Simulation summary

Zr2CoCuSn2 in P3m1, trigonal
functional: r²SCAN
density: 8.04 g/cm³
decomposition energy (negative if stable): -17 meV atom⁻¹
cohesive energy Ec: 4.89 eV/atom
Fermi-level density of states: 0.08 per eV per atom

CaMgAsF in P4/nmm, tetragonal
functional: r²SCAN
density: 3.49 g/cm³
decomposition energy (negative if stable): 84 meV atom⁻¹
cohesive energy Ec: 4.10 eV/atom

La3Ga5ZrO14 in P321
functional: r²SCAN
density: 5.82 g/cm³
decomposition energy (negative if stable): 4 meV atom⁻¹
cohesive energy Ec: 5.98 eV/atom

Zn4MnS5 in P3m1, trigonal
functional: r²SCAN
density: 3.97 g/cm³
decomposition energy (negative if stable): 9 meV atom⁻¹
cohesive energy Ec: 3.38 eV/atom

Fe7Ni3 in P4/mmm, tetragonal
functional: r²SCAN
density: 8.21 g/cm³
decomposition energy (negative if stable): 36 meV atom⁻¹
cohesive energy Ec: 4.70 eV/atom
Fermi-level density of states: 0.71 per eV per atom

KMnO4 in P21/c
functional: r²SCAN+rVV10
density: 2.76 g/cm³
decomposition energy (negative if stable): 59 meV atom⁻¹
cohesive energy Ec: 4.20 eV/atom
expt.: KMnO4 (Pnma): cohesive energy 2203.8 kJ/mol (298 K); KMnO4 (orthorhombic, Pnma): density 2703 kg/m³ (298 K)

BaRh5As3 in Cmcm, orthorhombic
functional: r²SCAN
density: 9.09 g/cm³
decomposition energy (negative if stable): 14 meV atom⁻¹
cohesive energy Ec: 4.89 eV/atom
Fermi-level density of states: 0.45 per eV per atom

TiSe in Pnma
functional: r²SCAN
density: 5.95 g/cm³
decomposition energy (negative if stable): 13 meV atom⁻¹
Fermi-level density of states: 0.25 per eV per atom

Hf2Se3 in C2/m
functional: r²SCAN
density: 8.77 g/cm³
decomposition energy (negative if stable): 37 meV atom⁻¹
cohesive energy Ec: 5.49 eV/atom
Fermi-level density of states: 0.43 per eV per atom

SrV2O5 in Pmmn, orthorhombic
functional: r²SCAN+U
density: 4.19 g/cm³
decomposition energy (negative if stable): -1 meV atom⁻¹

Ta2NbC2 in C2/c, monoclinic
functional: r²SCAN
density: 12.27 g/cm³
decomposition energy (negative if stable): 52 meV atom⁻¹
cohesive energy Ec: 8.17 eV/atom
Fermi-level density of states: 0.33 per eV per atom

Cu2FeO4 in Imma, orthorhombic
functional: r²SCAN+U+rVV10
density: 5.79 g/cm³
decomposition energy (negative if stable): 110 meV atom⁻¹

PaN in Fm-3m, cubic
functional: PBEsol
density: 13.79 g/cm³
decomposition energy (negative if stable): -258 meV atom⁻¹
Fermi-level density of states: 0.56 per eV per atom

hauerite (MnS2) in Pa-3
functional: r²SCAN
density: 3.56 g/cm³
cohesive energy Ec: 3.76 eV/atom
expt.: density 3.463 g/cm³ (cubic)

Ge3Te2S in P-3m1, trigonal
functional: r²SCAN+rVV10
density: 5.89 g/cm³
decomposition energy (negative if stable): 101 meV atom⁻¹
cohesive energy Ec: 3.42 eV/atom

CaNi2Al in P6_3/mmc, hexagonal
functional: r²SCAN+rVV10
density: 4.32 g/cm³
decomposition energy (negative if stable): 55 meV atom⁻¹
cohesive energy Ec: 4.27 eV/atom
Fermi-level density of states: 0.58 per eV per atom

MnFe2Al3 in P4/mmm, tetragonal
functional: PBEsol
density: 5.78 g/cm³
decomposition energy (negative if stable): 27 meV atom⁻¹
Fermi-level density of states: 0.79 per eV per atom

chervetite (Pb2V2O7)
functional: r²SCAN+U+rVV10
density: 6.49 g/cm³
decomposition energy (negative if stable): -20 meV atom⁻¹
expt.: density 6.49 g/cm³ (chervetite)

Mn2Rh in Cmcm, orthorhombic
functional: r²SCAN
density: 8.45 g/cm³
decomposition energy (negative if stable): -29 meV atom⁻¹
cohesive energy Ec: 4.36 eV/atom
Fermi-level density of states: 0.45 per eV per atom

Pt5SnSi in P4/mmm, tetragonal
functional: r²SCAN+rVV10
density: 16.90 g/cm³
decomposition energy (negative if stable): -13 meV atom⁻¹
cohesive energy Ec: 6.13 eV/atom
Fermi-level density of states: 0.14 per eV per atom

clinobarylite (BaBe2Si2O7)
functional: r²SCAN
density: 4.01 g/cm³
decomposition energy (negative if stable): -39 meV atom⁻¹
cohesive energy Ec: 6.40 eV/atom
expt.: BaBe2Si2O7 (barylite): density 4.027 g/cm³

Ho3ScO6 in R-3
functional: r²SCAN
density: 7.63 g/cm³
decomposition energy (negative if stable): -7 meV atom⁻¹

Hf5CuSn3 in P6_3/mcm, hexagonal
functional: r²SCAN
density: 11.92 g/cm³
decomposition energy (negative if stable): -15 meV atom⁻¹
cohesive energy Ec: 5.50 eV/atom
Fermi-level density of states: 0.75 per eV per atom

anti-K2NiF4-type Ba4Sb2O
functional: r²SCAN+rVV10
density: 5.35 g/cm³
decomposition energy (negative if stable): -62 meV atom⁻¹
cohesive energy Ec: 4.29 eV/atom